{"formula": "RbCeSe2", "sg": "R-3m", "case": "(11-20) face, 4.3 Å film", "xc": "DFT-r2SCAN", "remark": "doubtful: the cell isn't fully relaxed", "highest spin moment of any atom [Bohr magnetons]": 0.988}
{"formula": "CdHgS2", "sg": "I-42d", "xc": "PET-OMat-S (machine-learned potential)", "ΔH_f [eV per atom]": -0.38}
{"formula": "BaSrPtGe", "sg": "R3m", "case": "(11-20) face, 8.8 Å film", "xc": "DFT-HSE06", "computed E_g [eV]": 0.00}
{"formula": "Ag4Si", "sg": "P-42_1c", "xc": "DFT (LDA)", "computed E_g [eV]": 0.00}
{"formula": "MgZrTiO5", "sg": "C2/m", "case": "(001) face, 10.2 Å film", "xc": "DFT-PBEsol", "computed lowest direct bandgap [eV]": 2.115}
{"formula": "Pt4Ni3Sn", "sg": "I4/mmm", "case": "(100) face, 3.9 Å film", "xc": "DFT-HSE06", "computed E_g [eV]": 0.00}
{"formula": "CrB-type YGe", "sg": "Cmcm", "case": "(110) face, 15.8 Å film", "xc": "DFT-HSE06", "computed E_g [eV]": 0.00, "measured": "bulk YGe (Cmcm): band gap = 0 eV (metallic, no gap)"}
{"formula": "TiPt2Al4", "sg": "R-3m", "case": "(0001) face, 13.8 Å film", "xc": "DFT-PBEsol", "magnetic moment [μB per atom]": 0.06}
{"formula": "ScHfZn2", "sg": "Fm-3m", "xc": "LDA (VWN)", "electronic density of states near the Fermi level (within about 0.2 eV) [states/eV per atom]": 0.939, "mean Fermi velocity ⟨v_F⟩ [10⁵ m/s]": 2.482}
{"formula": "VPd", "sg": "Pnma", "case": "(110) face, 9.8 Å film", "xc": "DFT-PBEsol", "remark": "doubtful", "work function [eV]": 4.31}
{"formula": "TaNiGe", "sg": "Pnma", "case": "(001) face, 10.7 Å film", "xc": "DFT-HSE06", "computed E_g [eV]": 0.00}
{"formula": "Ca2AgBiSe4", "sg": "P2/m", "case": "neutral vacant Bi site, 32-atom cell", "xc": "DFT-HSE06", "remark": "doubtful: the moment doesn't fit the electron count, so bands are partly filled on this k-mesh", "computed widest band gap in the vicinity of the Fermi level [eV]": 1.683, "computed E_LUMO − E_HOMO [eV]": 0.000, "total spin moment m_s of the cell [Bohr magnetons]": 2, "highest spin moment of any atom [Bohr magnetons]": 0.205}
{"formula": "Hf5S8Se2", "sg": "P3m1", "xc": "r²SCAN+D3(BJ)", "lattice constant a [Å]": 3.653, "unit-cell edge length c [Å]": 29.73}
{"formula": "CaCo4Sn6", "sg": "I-42m", "case": "(001) face, 4.6 Å film", "xc": "mBEEF", "work function [eV]": 4.73}
{"formula": "RbKSe5", "sg": "Cm", "case": "(010) face, 21.0 Å film", "xc": "HISS", "remark": "doubtful: the cells may differ in a second way, such as a distortion that only some of them made, so their differences needn't come from the stated change", "VBM depth below vacuum [eV]": 4.99}
{"formula": "cubic perovskite BaNbO3", "sg": "Pm-3m", "case": "Cd substituting for Nb, 1 in 8", "xc": "MACE-MPA-0 (machine-learned potential)", "energy of substitution [eV]": 2.58}
{"formula": "BaAg2F12", "sg": "P-4m2", "xc": "HSE06+D3", "computed E_g [eV]": 3.29}
{"formula": "HfZrS2Se2", "sg": "Pm", "case": "2D sheet, 2 layers", "xc": "rVV10", "cleaving energy [J m-2]": 0.40}
{"formula": "B1 aluminum nitride", "case": "Mo atom occupying an Al lattice site, 1 in 27", "xc": "HISS", "computed widest band gap in the vicinity of the Fermi level [eV]": 3.573, "computed E_LUMO − E_HOMO [eV]": 3.573, "total spin moment m_s of the cell [Bohr magnetons]": 3, "highest spin moment of any atom [Bohr magnetons]": 1.839, "measured": "undoped AlN (P63mc): band gap = 6.02 eV"}
{"formula": "RuIr4", "sg": "I4/m", "case": "(100) face, 12.1 Å film", "xc": "DFT-HSE06", "computed E_g [eV]": 0.00}
{"formula": "Fe2PtPdNi2", "sg": "P4/mmm", "case": "(110) face, 11.1 Å film", "xc": "DFT-HSE06", "electronic density of states near the Fermi level (within about 0.2 eV) [states/eV per atom]": 0.266}
{"formula": "B1 chromium mononitride", "case": "(001) face, 6.1 Å film", "xc": "DFT-r2SCAN", "remark": "not the ground state", "magnetic moment [μB per atom]": 1.50}
{"formula": "FePtAu4", "sg": "C2/m", "xc": "DFT-PBEsol", "magnetic moment [μB per atom]": 0.53}
{"formula": "BaSr2FeO5", "sg": "Immm", "xc": "DFT-r2SCAN", "lattice constant a [Å]": 3.844, "lattice parameter b [Å]": 5.934, "unit-cell edge length c [Å]": 11.66, "D_calc [g/cc]": 5.599, "nearest-neighbor distance averaged over all atoms [Å]": 2.177, "minimum distance between any two atoms [Å]": 1.922}